When an isolated sheet of molybdenum sulfide MoS<sub>2</sub> (biaxial strain ε<sub>∥</sub> = +2.4%) is calculated with REBO (force field) (remark: without LO-TO splitting), the ω<sub>max</sub>(Γ) is 495 cm⁻¹. When SnSSe (space group Cc, no. 9) (uniaxial [010] strain of -0.8%) is calculated with DFT-r2SCAN, the V/N is 31 Å³ per atom. We ran PET-OMat-S (machine-learned potential) on Fe2Pt3Ni3 (space group Pmm2) (+1.6% biaxial strain in the (001) plane) and found that its elastic strain energy is 6.697 meV atom⁻¹ and its average in-plane stress (σ<sub>xx</sub> + σ<sub>yy</sub>)/2 (tensile > 0) is 5.127 GPa. When Nb<sub>2</sub>SSe<sub>3</sub> (space group P3m1, no. 156) is calculated with vdW-DF, the electronic density of states near the Fermi level (within about 0.2 eV) is 1.029 states/eV per atom. We ran DFT-PBEsol on Zn<sub>6</sub>SSe<sub>5</sub> (space group R3, no. 146) and found that its lowest zone-centre optic mode frequency (negative when imaginary) is 53.75 cm⁻¹, its mean clamped-ion dielectric constant is 7.056 and its n<sub>∞</sub> (orientational average) is 2.656. When SnSiC<sub>2</sub> (space group P6<sub>3</sub>mc, no. 186) is calculated with DFT-r2SCAN (remark: doubtful: it includes the strain energy of another functional's geometry), the ΔH<sub>f</sub> is 0.3 eV per atom. We ran SevenNet-l3i5 (machine-learned potential) on the sodium tantalum niobium oxide Na<sub>2</sub>TaNbO<sub>6</sub> (space group R-3, no. 148) (remark: doubtful: the cell is unstable against strain in DFT) and found that its K<sub>0</sub> is 129 GPa. When an isolated sheet of Re<sub>2</sub>S<sub>3</sub>Se is calculated with DFT-PBE, the ΔH<sub>f</sub> is -0.3 eV per atom.